formula; space group; method; remark; ΔE_f [eV per atom]
Ti2ZrPb3O9; P4/mmm; GGA-PBE; doubtful: it includes the strain energy of another functional's geometry; -2.3